r2SCAN meta-GGA run on HfO4Si (I41/amd, no. 141), vacancy–Si complex (v(O)–Si(Hf)) finished: transition level ε(2+/0) measured from the VBM = 2.88 eV, transition level ε(0/−) measured from the VBM = 3.94 eV, transition level ε(−/2−) measured from the VBM = 4.54 eV